Calculated properties

Q: What does r2SCAN0 give for strontium aluminum oxide (Sr₃Al₂O₆) (R32, #155)?
A: The cell volume per atom is 15.2 A^3/atom.